DFT results

| Formula | System | Method | Remark | Change in transition-state energy from the clean surface, with both energies relative to the gas [eV] |
|---|---|---|---|---|
| the reaction CH3CH(CH3)OH* → CH3CH(CH2)OH* + H* on Ru(0001) precovered with 2.9 CH2CHCH2 per nm² | 1.02 nm² cell | optB88-vdW//rev-vdW-DF2 | the same calculation in rev-vdW-DF2 missed its lab check on clean surfaces' barriers; it binds differently on the clean surface | 0.41 |